Simulation summary

compound; symmetry; system; method; remark; result
CuIn₅Se₄S₄; P4̄2m; positive charge carriers (holes); r2SCAN + SOC; "The undoped crystal's own electrons and holes change the coefficient by 10 μV/K or more up to 10¹⁹ per cm³ at 600 K and up to 10²⁰ at 900 K, and the second set's often at heavier doping and lower temperature too. Those values, of which some even have their sign reversed, hang on the gap, and on giving electrons and holes the same relaxation time. r2SCAN usually makes a gap too narrow. HSE06 gives these bands a gap of 1.34 eV; The holes are so heavy that they may hop rather than move in bands, which the calculation assumes"; Seebeck coefficient at 600 K (doping 1e+18 per cm³) -104 μV/K
Bi₆GeSe₁₀; R3̄m; positive charge carriers (holes); r2SCAN + SOC; The undoped crystal's own electrons and holes change the coefficient by 10 μV/K or more up to 10¹⁸ per cm³ at 300 K, up to 10¹⁹ at 600 K and up to 10²⁰ at 900 K, and the second set's often at heavier doping and lower temperature too. Those values, of which some even have their sign reversed, hang on the gap, and on giving electrons and holes the same relaxation time. r2SCAN usually makes a gap too narrow. HSE06 gives these bands a gap of 0.18 eV; Seebeck coefficient at 600 K (doping 1e+18 per cm³) -44 μV/K
CaIrIn₄; Pmma; positive charge carriers (holes); HSE06 + SOC; -; "Seebeck coefficient at 600 K (doping 1e+18 per cm³) 3 μV/K; Seebeck coefficient at 600 K (doping 1e+19 per cm³) 3 μV/K; Seebeck coefficient at 600 K (doping 1e+20 per cm³) 2 μV/K; Seebeck coefficient at 600 K (doping 1e+21 per cm³) -1 μV/K"
tetragonal PdO; P42/mmc; holes; HSE06 + SOC; -; "Seebeck coefficient at 600 K (doping 1e+18 per cm³) 614 μV/K; Seebeck coefficient at 600 K (doping 1e+19 per cm³) 419 μV/K; Seebeck coefficient at 600 K (doping 1e+20 per cm³) 241 μV/K; Seebeck coefficient at 600 K (doping 1e+21 per cm³) 117 μV/K"
Zr2NiAs2; P63/mmc; holes; r2SCAN + SOC; The undoped crystal's own electrons and holes change the coefficient by 10 μV/K or more up to 10²¹ per cm³ at 300 K, up to 10²¹ at 600 K and up to 10²¹ at 900 K, and the second set's often at heavier doping and lower temperature too. Those values, of which some even have their sign reversed, hang on the overlap, and on giving electrons and holes the same relaxation time. r2SCAN can close a real gap. HSE06 gives these bands no gap; Seebeck coefficient at 600 K (doping 1e+21 per cm³) -6 μV/K
Bi₄GeSe₇; P3̄m1; positive charge carriers (holes); HSE06 + SOC; -; Seebeck coefficient at 600 K (doping 1e+18 per cm³) 92 μV/K
LaNb₇O₁₉; P321; positive charge carriers (holes); r2SCAN + SOC; -; "Seebeck coefficient at 600 K (doping 1e+18 per cm³) 663 μV/K; Seebeck coefficient at 600 K (doping 1e+19 per cm³) 465 μV/K; Seebeck coefficient at 600 K (doping 1e+20 per cm³) 267 μV/K; Seebeck coefficient at 600 K (doping 1e+21 per cm³) 83 μV/K"
SrZnSn; P6₃/mmc; positive charge carriers (holes); r2SCAN + SOC; The undoped crystal's own electrons and holes change the coefficient by 10 μV/K or more up to 10²⁰ per cm³ at 300 K, up to 10²⁰ at 600 K and up to 10²⁰ at 900 K, and the second set's often at heavier doping and lower temperature too. Those values, of which some even have their sign reversed, hang on the overlap, and on giving electrons and holes the same relaxation time. r2SCAN can close a real gap. HSE06 gives these bands no gap; Seebeck coefficient at 600 K (doping 1e+20 per cm³) -4 μV/K